acidic Ga–P hydrolysis (cluster: Ga(OH)2(H2O)-PH2, model for: GaP, etchant: aq. H3O⁺), 3 further explicit waters, etchant at 1 mol/L, hydrolysis by r²SCAN-D4/SMD//B3LYP-D4 (remark: this method missed its lab check; the metal has fewer neighbors than in many solids, so may react far more easily than its film; the metal may hold too few waters; ωB97M-V's barriers on metals are below measured ones) => Gibbs free energy barrier at 25 °C (largest rise from the reactants or any preceding minimum) 51.8 kJ/mol, lg(k/s⁻¹) per bond from Eyring theory at 25 °C and c(etchant) = 1 mol/L 3.7
Si-Si bond cleavage by aqueous HF in the Si(GeH3)(SiH3)(OH)-SiH3 cluster model of SiGe, 3 further explicit waters, etchant at 1 mol/L, associative path by ωB97M-V/SMD//B3LYP-D4 (remark: this method missed its lab check) => Gibbs free energy barrier at 25 °C (largest rise from the reactants or any preceding minimum) 90.4 kJ/mol, lg(k/s⁻¹) per bond from Eyring theory at 25 °C and c(etchant) = 1 mol/L -3.0, log_10 of the second-order transition-state theory rate constant per bond in M⁻¹ s⁻¹ (25 °C, dilute limit) -3.0